According to r²SCAN, AgIr<sub>3</sub>La<sub>6</sub> in Cm, no. 8 has a mean atomic volume of 29.0 A^3/atom.

At the r²SCAN level, the (01-12) surface of Mg3HfCu8 in R3m shows a surface energy σ of 1.55 J m-2.

At the r²SCAN level, Na2Ca2(CO3)3 in Amm2 shows a G-modulus of 36 GPa and an E of 92 GPa.

According to r2SCAN+U, Fe5Cr(PO4)6 in R3 has a magnetic moment of 0.06 μ_B/atom.